Calculated properties

Compound	Space group	Theory	Result
Na2ZnSiTe4	I-42m	r2SCAN+rVV10	heat of formation -0.61 eV per atom
LaNiSn	Pnma	DFT (r2SCAN)	G-modulus 32.6 GPa; E-modulus 84.6 GPa; Poisson's ratio 0.30; calculated density 7.81 g/cm3; modulus of hydrostatic compression 69.1 GPa; universal anisotropy index A^U 0.64
CaZnSi	P63/mmc	DFT (r2SCAN)	shortest Zn–Si distance 2.42 angstrom; shortest Ca–Zn distance 3.19 angstrom
Ni3Pt4Al	I4/mmm	DFT (r2SCAN)	G-modulus 91.9 GPa; E-modulus 242 GPa; Poisson's ratio 0.32; calculated density 15.3 g/cm3; modulus of hydrostatic compression 222 GPa; universal anisotropy index A^U 0.63
Rb2K3OsO6	C2/m	DFT (r2SCAN)	E_hull 12 meV per atom; cohesive energy of the solid 3.94 eV per atom; calculated density 4.48 g/cm3; heat of formation with spin-orbit effects included -1.510 eV per atom
Pd2Au6Al	C2/m	DFT (r2SCAN)	imaginary part of the interband dielectric function at 3 eV 8.1; imaginary part of the interband dielectric function at 5 eV 5.3
Pt4SnSb3	Pmm2	DFT (r2SCAN)	Drude plasma energy ħΩ_p 5.29 eV; root-mean-square Fermi velocity 7.29 ×10⁵ m/s; electrical resistivity times electron MFP 13.8 ×10⁻¹⁶ Ω m²; plasma frequency along the direction where it is lowest 4.99 eV; ωp,max 5.61 eV; ρ0λ along the best axis 11.8 ×10⁻¹⁶ Ω m²
Zr3Ni12In	P4/mmm	DFT (r2SCAN)	heat of formation -0.33 eV per atom
Rb3TmY2Se6	C2/m	r2SCAN+rVV10	cell volume per atom 29.8 Å^3/atom
CH3N2ORb	Pbca	r2SCAN+rVV10	heat of formation -0.74 eV per atom
Rb2NaAlO3	C2/m	r2SCAN shifted to the HSE06 gap	direct absorption edge (α = 1 μm⁻¹) 5.01 eV; calculated absorption onset energy minus bandgap 0.75 eV; direct absorption edge (α = 10 μm⁻¹) 5.77 eV; direct absorption coefficient at 589 nm 0.00 per μm; theoretical maximum power conversion efficiency of a 0.5 μm thick solar cell from direct absorption 0.0 %
Bi2RuO5	P21/c	r2SCAN shifted to the HSE06 gap	static refractive index n(0) 2.73; ε∞ 7.45; 589 nm refractive index 2.98; optical birefringence (λ → ∞) 0.415; 589 nm birefringence 0.817; direct absorption edge (α = 1 μm⁻¹) 1.70 eV
C15H13NO	Cc	r2SCAN+rVV10	cell volume per atom 8.9 Å^3/atom
Ta5Fe4Ru	P4/mmm	DFT (r2SCAN)	bulk modulus K 221 GPa
Cd3SeS2	Fdd2	r2SCAN+rVV10	bulk modulus K 60 GPa
Ag3Bi4O12	Im-3	DFT (r2SCAN)	Drude plasma energy ħΩ_p 1.93 eV; root-mean-square Fermi velocity 3.01 ×10⁵ m/s; electrical resistivity times electron MFP 41.6 ×10⁻¹⁶ Ω m²